DFT results

scalar-relativistic PBE0 run on an isolated pair of neutral Zn and Cd atoms, lowest electronic state found, head-on collision, by centre-of-mass energy (remark: not checked against measurements) finished: internuclear separation at closest approach for E = 1000 eV = 0.623 angstrom, internuclear separation at closest approach for E = 3000 eV = 0.4512 angstrom